SevenNet-0 (machine-learned potential) run on PdPtNi2 (P2/m, #10) finished: minimum optical phonon frequency ω_min at the Γ point (imaginary modes negative) = 46.48 cm^-1